According to HSE06-D3(BJ)//r2SCAN+rVV10, a neutral Mg atom on In's site in clean (10-10) surface of InN (1.61 nm² cell) (remark: r2SCAN+rVV10 missed its lab check; may include the trapping of the dopant's carrier) has a surface segregation energy referenced to layer 6, negative if favored of -1.39 eV, a segregation energy from the sixth atomic layer to the second atomic layer, negative if favourable of -0.58 eV, an E(layer 3) − E(layer 6) of -0.72 eV and a segregation energy to the 4th atomic layer from the 6th (negative = energetically favored) of -0.46 eV.